We ran hybrid DFT (HSE06) on orthorhombic Cu2GeSe3 (Imm2) (+1% biaxial strain in the (010) plane, other dimensions held) and found that its strain energy is 1.997 meV per atom and its mean in-plane stress σ_∥ (positive = tensile) is 1.418 GPa.

When tungstic oxide (P-421m, no. 113) (-1.5% biaxial strain parallel to (100)) is calculated with vdW-DF-C09 (remark: doubtful: the cells may differ in a second way, such as a distortion that only some of them made, so their differences needn't come from the stated change), the strain energy is -7.127 meV per atom.